C54-TiSi2(311)//Si(111) interface, Te on Si site, 1.3×10¹⁴ cm⁻² by HSE (remark: the contact is strongly strained; an idealized interface; the same calculation in r2SCAN failed its lab check) → energy difference ΔE for Si-site substitution in bulk-like Si, measured from the main interface site 1.90 eV, energy for Si-site substitution in the third atomic layer of Si with respect to the main interfacial site 0.62 eV, E_rel (substitutional, Si atomic layer 2, main interface site = 0) 0.00 eV, substitutional impurity energy on the Si site in bulk C54-TiSi2, relative to the main interface site 0.58 eV
TiAl(101) on ZrO2(001) (tetragonal zirconia structure) by r2SCAN+rVV10 → interfacial distance 1.30 Å
Sb2Te(0001)/SiC(110) (F-43m) stack by r2SCAN+rVV10 with HSE06 band edges (remark: this method failed a lab check: a barrier's change between two metals on one substrate) → barrier height Φ_Bn 0.40 eV, barrier height Φ_Bp 1.82 eV
amorphous Al0.9B0.1O0.6N0.6 on GaN by r2SCAN with hybrid band edges (remark: a learned potential made the glass) → valence-band offset (GaN minus Al0.9B0.1O0.6N0.6) 0.039 eV